compound	symmetry	case	functional	remark	overall energy of reaction per atom etched [eV]
bulk Rh crystal	Fm-3m	etch reaction Rh(s) + 3 Hacac(g) → Rh(acac)3(g) + 1.5 H2(g)	rev-vdW-DF2//r²SCAN+rVV10	only r2SCAN+rVV10 has a lab check's verdict	0.82
a-ZrF4	-	reaction Zr* + 4 F* + 4 HNMe2(g) → Zr vacancy + Zr(NMe2)4(g) + 4 HF(g) at a top Zr atom (originally bonded to 6 F), 1.39 nm² surface cell	ωB97M-V//r²SCAN+rVV10	r2SCAN+rVV10 missed its lab check on which materials etch; one site of one small amorphous model	7.90
fluorinated bixbyite Y2O3(111) with 3.1 F/nm²	-	reaction Y* + 3 F* + 2 H2(g) → Y vacancy + YH2F(g) + 2 HF(g) at a top Y atom (originally bonded to 3 O and 3 F), 1.94 nm² surface cell	r²SCAN+rVV10	this method missed its lab check on which materials etch	13.63
bulk PbF2	Fm-3m	etch reaction PbF2(s) + HNMe2(g) → PbF(NMe2)(g) + HF(g)	ωB97M-V//r²SCAN+rVV10	only r2SCAN+rVV10 has a lab check's verdict	3.27
unmodified α-Al2O3(0001) surface	-	reaction Al* + 3 HCl(g) + DME(g) → Al vacancy holding 3 H + AlCl3(DME)(g) (DME = 1,2-dimethoxyethane) at a top Al atom (originally bonded to 3 O), 1.37 nm² surface cell	rev-vdW-DF2//r²SCAN+rVV10	not checked against measurements	-2.51
bulk solid GaF3	R-3c	etch reaction GaF3(s) + Hacnac(g) → GaF2(acnac)(g) + HF(g) (acnac = 4-iminopent-2-en-2-olate)	rev-vdW-DF2//r²SCAN+rVV10	only r2SCAN+rVV10 has a lab check's verdict	1.22
bulk solid LaCl3	P63/m	etch reaction LaCl3(s) + 3 HBr(g) → LaBr3(g) + 3 HCl(g)	ωB97M-V//r²SCAN+rVV10	only r2SCAN+rVV10 has a lab check's verdict	3.63
bulk solid NiF2	P42/mnm	etch reaction NiF2(s) + TMEDA(g) → NiF2(TMEDA)(g) (TMEDA = tetramethylethylenediamine)	RPBE//r²SCAN+rVV10	only r2SCAN+rVV10 has a lab check's verdict; another spin state is close in energy	0.31
(110) surface of ZnF2 with one extra ZnF2 unit	-	reaction Zn* + 2 F* + 2 CH3OH(g) → Zn(OCH3)2(g) + 2 HF(g) at the added Zn atom (originally bonded to 5 F), 1.65 nm² surface cell	rev-vdW-DF2//r²SCAN+rVV10	r2SCAN+rVV10 missed its lab check on which materials etch	2.50
CrF3(01-12) slab at its fivefold-coordinated site	-	reaction Cr* + 3 F* + 2 Al(CH3)3(g) → Cr vacancy + CrF(CH3)2(g) + 2 AlF(CH3)2(g) at a top Cr atom (originally bonded to 5 F), 1.27 nm² surface cell	RPBE//r²SCAN+rVV10	r2SCAN+rVV10 missed its lab check on which materials etch; includes a rearrangement of the surface; its electronic state is in doubt	2.15
(100) HfF4 surface	-	reaction Hf* + 4 F* + 4 CH3COOH(g) → Hf vacancy + Hf(CH3COO)4(g) + 4 HF(g) at a top Hf atom (originally bonded to 6 F), 1.52 nm² surface cell	rev-vdW-DF2//r²SCAN+rVV10	r2SCAN+rVV10 missed its lab check on which materials etch	3.24
bare NiO(100)	-	reaction Ni* + 2 HCl(g) + 2 PMe3(g) → Ni vacancy holding 2 H + NiCl2(PMe3)2(g) at a top Ni atom (originally bonded to 5 O), 1.38 nm² cell	RPBE//r²SCAN+rVV10	not checked against measurements; another spin state is close in energy	-2.50
bulk solid CuCl2	C2/m	etch reaction CuCl2(s) + HNMe2(g) → CuCl(NMe2)(g) + HCl(g)	r²SCAN+rVV10	-	2.01
fluorinated bixbyite In2O3(111) with 3.4 F/nm²	-	reaction In* + 3 F* + 3 SiI4(g) → In vacancy + InI3(g) + 3 SiFI3(g) at a top In atom (originally bonded to 3 O and 3 F), 1.78 nm² surface cell	ωB97M-V//r²SCAN+rVV10	r2SCAN+rVV10 missed its lab check on which materials etch	2.03
adatom-bearing W(110)	-	reaction W* + 6 CO(g) → W(CO)6(g) at the added W atom (originally bonded to 4 W), 1.77 nm² surface cell	r²SCAN+rVV10	not checked against measurements	-6.28
(110) MgF2 surface	-	reaction Mg* + 2 F* + C2H6(g) → Mg vacancy + MgF(C2H5)(g) + HF(g) at a top Mg atom (originally bonded to 5 F), 1.58 nm² surface cell	rev-vdW-DF2//r²SCAN+rVV10	r2SCAN+rVV10 missed its lab check on which materials etch	7.53
a-HfOF2	-	reaction Hf* + 4 F* + 3 Sn(acac)2(g) → Hf vacancy + HfF(acac)3(g) + 3 SnF(acac)(g) at a top Hf atom (originally bonded to 6 F), 1.39 nm² surface cell	RPBE//r²SCAN+rVV10	r2SCAN+rVV10 missed its lab check on which materials etch; one site of one small amorphous model	0.04
bulk CuCl	F-43m	etch reaction CuCl(s) + CF3COOH(g) → Cu(CF3COO)(g) + HCl(g)	RPBE//r²SCAN+rVV10	only r2SCAN+rVV10 has a lab check's verdict	2.05
BaF2(111)	-	reaction Ba* + 2 F* + 2 SiH4(g) → Ba vacancy + BaH2(g) + 2 SiH3F(g) at a top Ba atom (originally bonded to 7 F), 1.48 nm² cell	ωB97M-V//r²SCAN+rVV10	r2SCAN+rVV10 missed its lab check on which materials etch	8.64
bulk solid MnCl2	R-3m	etch reaction MnCl2(s) + HI(g) → MnClI(g) + HCl(g)	HSE06-D3(BJ)//r²SCAN+rVV10	only r2SCAN+rVV10 has a lab check's verdict	2.25
ScF3(100) at its sixfold site	-	reaction Sc* + 3 F* + 2 HCOOH(g) → Sc vacancy + ScF(HCOO)2(g) + 2 HF(g) at a top Sc atom (originally bonded to 6 F), 1.62 nm² cell	rev-vdW-DF2//r²SCAN+rVV10	r2SCAN+rVV10 missed its lab check on which materials etch; includes a rearrangement of the surface; the vacancy's form may be peculiar to r2SCAN+rVV10	4.01
(01-12) InF3 surface	-	reaction In* + 3 F* + Hacnac(g) → In vacancy + InF2(acnac)(g) + HF(g) (acnac = 4-iminopent-2-en-2-olate) at a top In atom (originally bonded to 6 F), 1.17 nm² surface cell	RPBE//r²SCAN+rVV10	r2SCAN+rVV10 missed its lab check on which materials etch	2.71
(100) AgCl surface	-	reaction Ag* + Cl* + H(Me2amd)(g) → Ag vacancy + Ag(Me2amd)(g) + HCl(g) (Me2amd = N,N'-dimethylacetamidinate) at a top Ag atom (originally bonded to 4 Cl), 1.81 nm² surface cell	ωB97M-V//r²SCAN+rVV10	r2SCAN+rVV10 missed its lab check on which materials etch; the whole slab distorted, so it may not be the real surface	4.28
bulk solid CdF2	Fm-3m	etch reaction CdF2(s) + 2 Hacac(g) → Cd(acac)2(g) + 2 HF(g)	rev-vdW-DF2//r²SCAN+rVV10	only r2SCAN+rVV10 has a lab check's verdict	1.99
fluorinated monoclinic ZrO2(-111), with 18.0 F per nm²	-	reaction Zr* + 4 F* + NH3(g) → Zr vacancy + ZrF3(NH2)(g) + HF(g) at a top Zr atom (originally bonded to 6 F; already out on the surface, 6.4 Å from its lattice site), in a rebuilt form of the surface, 1.33 nm² cell	HSE06-D3(BJ)//r²SCAN+rVV10	r2SCAN+rVV10 missed its lab check on which materials etch; the surface has many rebuilt forms, and lower ones may exist; the surface is metastable, as it has a lower form	3.64
(0001) LaF3 surface	-	reaction La* + 3 F* + 3 NH3(g) → La vacancy + La(NH2)3(g) + 3 HF(g) at a top La atom (originally bonded to 9 F), 1.33 nm² surface cell	HSE06-D3(BJ)//r²SCAN+rVV10	r2SCAN+rVV10 missed its lab check on which materials etch	10.39
(001) SnF4 surface	-	reaction Sn* + 4 F* + 3 Htfac(g) → Sn vacancy + SnF(tfac)3(g) + 3 HF(g) (tfac = trifluoroacetylacetonate) at a top Sn atom (originally bonded to 6 F), 1.65 nm² surface cell	r²SCAN+rVV10	this method missed its lab check on which materials etch	4.12
α-AlF3(11-20)	-	reaction Al* + 3 F* + 3 C2H6(g) → Al vacancy + Al(C2H5)3(g) + 3 HF(g) at a top Al atom (originally bonded to 5 F), 1.39 nm² cell	ωB97M-V//r²SCAN+rVV10	r2SCAN+rVV10 missed its lab check on which materials etch	10.13